LDA run on MnHfF6 in Fm-3m, spins up-up-down-down finished: maximum local spin moment = 4.553 Bohr magnetons, E − E(FM start) = -1.786 meV per Mn atom
PET-OMat-S+D3(BJ) (machine-learned potential) run on Hg3ZnS2Se2 in Cmm2 finished: min. optical phonon freq. at Γ (imag. as negative) = 16.01 1/cm
r²SCAN run on Ca4WSnO8 in P4/mmm finished: atomic volume = 13.4 Å³/atom
HSE06 run on LaN2OTa in Fmmm, +0.5% biaxial strain in the (100) plane finished: atomic volume = 13.1 Å³/atom
PBEsol run on B3Nb2 in Cmcm finished: heat of formation = -0.84 eV atom⁻¹
SG4 run on AgHgPS2O2 in C2 finished: orientationally averaged effective hole mass (harmonic average) = 0.804 mₑ
LC-ωPBE run on CaGeAs2O8 in C2/m finished: calculated smallest direct gap = 10.48 eV
rVV10 run on CO2 in Pnma, at 2 GPa finished: calculated VBM–CBM gap = 6.44 eV
HSE06+D3 run on C4F6 in R-3m, +3% biaxial strain in the (0001) plane, other dimensions held (remark: without LO-TO splitting) finished: highest phonon wavenumber at q = 0 (without LO–TO splitting) = 2441 1/cm
SevenNet-l3i5 (machine-learned potential) run on Zr3Ir2Cu in Cmmm (remark: doubtful: it relaxed to a cell whose proportions differ from the given one's by over 8%; without LO-TO splitting) finished: highest phonon wavenumber at q = 0 (without LO–TO splitting) = 189 1/cm
LDA run on MoS4Se2V2 in P-6m2 finished: calculated VBM–CBM gap = 0.00 eV
OFR2 run on Mo2RhCo in P4/mmm finished: atomic volume = 13.4 Å³/atom
PET-MAD-S 1.6 (machine-learned potential) run on AsIn6P4Sb in P3m1, -2% biaxial strain in the (0001) plane finished: elastic strain energy = 8.495 meV atom⁻¹, average of the two in-plane principal stresses (tension taken as positive) = -2.532 GPa
r²SCAN run on Ag5Li3 in P4/mmm, +1% biaxial strain in the (110) plane, other dimensions held finished: near-Fermi-level density of states (DOS, window half-width ≈ 0.2 eV) = 0.329 states/eV per atom, elastic strain energy = 0.342 meV atom⁻¹, average of the two in-plane principal stresses (tension taken as positive) = 0.747 GPa
PBEsol run on Co8Pt in I4/mmm, +1% uniaxial strain along [110], other dimensions held finished: magnetization M = 1.50 Bohr magnetons per atom
PBEsol run on AsCl3Cu3 in Pm (remark: without LO-TO splitting) finished: highest phonon wavenumber at q = 0 (without LO–TO splitting) = 301 1/cm